Simulation summary

Mo at the coincidence interface of Rh(111) with O-terminated α-quartz SiO2(0001), one solute atom per 0.81 nm², matched at 13:4 surface cells, rotated by 13.9°, SiO2 strained by -1.5% and -1.5%
functional: DFT (PBEsol)
remark: the same calculation in r2SCAN missed its lab check; an idealized interface, with no sites tried inside the SiO2; the fracture surfaces are metastable; the bare oxygen-rich face may have a lower form
Rice-Wang change in work of separation per solute atom, solute on the Rh fracture surface (negative if embrittling): 0.88 eV

P on the Sc site at the coincidence interface between Al3Sc(111) and N-terminated TaN(0001) in the WC structure, 0.87 nm² of interface per solute atom, surface cell ratio 1:4, relative rotation 0°, residual TaN strain -1.6% / -1.6%
functional: DFT (r2SCAN)
remark: this method missed its lab check; an idealized interface, with no sites tried inside the TaN; the conductor would break within itself first; the fracture surfaces are metastable
free-surface minus interface segregation energy per solute atom (Rice-Wang, negative = embrittling), with the solute on the Al3Sc fracture surface: -0.44 eV
shift in the work of separation per unit interface area due to segregation, for cleavage leaving the solute on Al3Sc: -0.08 J m-2

As in place of Si at the CoSi(001) (B20) / TiN(111) (Ti-terminated) coincidence interface, 1.15 nm² of interface per solute atom, surface cell ratio 6:15, relative rotation 0°, residual TiN strain 1.5% / -2.4%
functional: DFT (PBEsol)
remark: the same calculation in r2SCAN missed its lab check; an idealized interface, with no sites tried inside the TiN; the interface was relaxed in a higher electronic state; the conductor would break within itself first
free-surface minus interface segregation energy per solute atom (Rice-Wang, negative = embrittling), with the solute on the CoSi fracture surface: -0.74 eV

interstitial H at the coincidence interface of NiAl(110) with bcc Ta(110), 1 solute per 0.70 nm², 2:3 surface unit cell match, twist angle 0°, Ta strain 0.1% and 0.1%
functional: DFT (PBEsol)
remark: the same calculation in r2SCAN missed its lab check; an idealized interface, with no sites tried inside the Ta; the conductor would break within itself first
Rice-Wang change in work of separation per solute atom, solute on the Ta fracture surface (negative if embrittling): -0.67 eV

Mg substituting for Si at the (011) twin boundary in C54 TiSi2, one solute atom per 1.13 nm², with a the shortest axis and c the longest
functional: DFT (r2SCAN)
remark: not checked against measurements; the fracture surfaces are metastable
change in Griffith work of interfacial separation per solute atom (Rice-Wang, negative if embrittling), solute at the energetically preferred site on either fracture surface: -1.49 eV
areal change in separation energy caused by the solute, for the most favorable site on either fracture surface: -0.21 J m-2
solute segregation energy to the free surface of TiSi2, substitutional bulk reference, most favourable site on either fracture surface (negative favours segregation): -1.46 eV

copper atom replacing aluminum at the Σ3 [1-10](111) symmetric tilt grain boundary in RhAl of CsCl type, 1 solute atom per 0.61 nm²
functional: RPBE
remark: not checked against measurements; the fracture surfaces are metastable
change in Griffith work of interfacial separation per solute atom (Rice-Wang, negative if embrittling), solute kept at the site where cleavage finds it: 0.36 eV

B at the Σ7 [-111] symmetric tilt boundary with a (321) boundary plane in bcc W, 1 solute atom per 0.94 nm²
functional: RPBE
remark: only its sign in r2SCAN was checked against measurements
change in Griffith work of interfacial separation per solute atom (Rice-Wang, negative if embrittling), solute kept at the site where cleavage finds it: 0.82 eV

nitrogen impurity at the CSL Σ3 (112)[1-10] symmetric tilt boundary in face-centred cubic copper, 1 solute atom per 0.63 nm²
functional: DFT (r2SCAN)
remark: only its sign was checked against measurements
change in Griffith work of interfacial separation per solute atom (Rice-Wang, negative if embrittling), solute at the energetically preferred site on either fracture surface: -0.81 eV
areal change in separation energy caused by the solute, for the most favorable site on either fracture surface: -0.21 J m-2

magnesium impurity at the CSL Σ3 (112)[1-10] symmetric tilt boundary in face-centred cubic rhodium, 1 solute atom per 0.71 nm²
functional: DFT (PBEsol)
remark: only its sign in r2SCAN was checked against measurements
change in Griffith work of interfacial separation per solute atom (Rice-Wang, negative if embrittling), solute kept at the site where cleavage finds it: -0.23 eV

interstitial N at the coincidence interface of RuAl(110) with Ta-terminated WC-type TaN(0001), one solute atom per 1.51 nm², matched at 6:10 surface cells, rotated by 24.7°, TaN strained by 1.6% and -0.5%
functional: DFT (r2SCAN)
remark: this method missed its lab check; an idealized interface, with no sites tried inside the TaN; its electronic state is unsure; the host has moments that may be an artifact; the conductor would break within itself first
free-surface minus interface segregation energy per solute atom (Rice-Wang, negative = embrittling), with the solute on the TaN fracture surface: -1.81 eV
shift in the work of separation per unit interface area due to segregation, for cleavage leaving the solute on TaN: -0.19 J m-2

interstitial C at the coincidence interface of NiAl(110) with O-terminated α-quartz SiO2(0001), one solute atom per 1.74 nm², matched at 15:8 surface cells, rotated by 30°, SiO2 strained by 2.9% and 0.8%
functional: DFT (r2SCAN)
remark: this method missed its lab check; an idealized interface, with no sites tried inside the SiO2; the partner has distorted; the conductor would break within itself first; the fracture surfaces are metastable; the bare oxygen-rich face may have a lower form
free-surface minus interface segregation energy per solute atom (Rice-Wang, negative = embrittling), with the solute on the NiAl fracture surface: -0.27 eV
shift in the work of separation per unit interface area due to segregation, for cleavage leaving the solute on NiAl: -0.02 J m-2

Ag at the Cu(111)/Ru(0001) coincidence interface, 1 solute per 0.72 nm², 13:12 surface unit cell match, twist angle 16.1°, Ru strain -2.7% and -2.7%
functional: DFT (PBEsol)
remark: the same calculation in r2SCAN missed its lab check; an idealized interface, with no sites tried inside the Ru; the conductor would break within itself first
Rice-Wang change in work of separation per solute atom, solute on the Ru fracture surface (negative if embrittling): -0.17 eV

fcc Ag symmetric tilt Σ5 (310)/[001] GB with Te solute, 1 solute atom per 1.07 nm²
functional: DFT (PBEsol)
remark: only its sign in r2SCAN was checked against measurements
change in Griffith work of interfacial separation per solute atom (Rice-Wang, negative if embrittling), solute at the energetically preferred site on either fracture surface: -1.05 eV

chlorine at the Σ7 (0001) twist grain boundary in hexagonal close-packed ruthenium, 1 solute atom per 1.33 nm²
functional: DFT (r2SCAN)
remark: only its sign was checked against measurements
change in Griffith work of interfacial separation per solute atom (Rice-Wang, negative if embrittling), solute kept at the site where cleavage finds it: -3.48 eV
ΔW_sep (solute at its as-cleaved surface site): -0.42 J m-2

O impurity at the coincidence-matched Ir(111)/bilayer-graphene heterointerface, one solute atom per 0.83 nm², matched at 13:16 surface cells, rotated by 13.9°, graphene strained by -0.5% and -0.5%
functional: rev-vdW-DF2
remark: the same calculation in r2SCAN missed its lab check; an idealized interface, with no sites tried inside the graphene
Rice-Wang strengthening energy η per solute atom (η < 0 for embrittlement, solute on the graphene side after separation): 2.71 eV

molybdenum atom replacing aluminum at the Σ3 [1-10](112) symmetric tilt grain boundary in NiAl of CsCl type, 1 solute atom per 0.80 nm²
functional: DFT (PBEsol)
remark: not checked against measurements
change in Griffith work of interfacial separation per solute atom (Rice-Wang, negative if embrittling), solute at the energetically preferred site on either fracture surface: -0.22 eV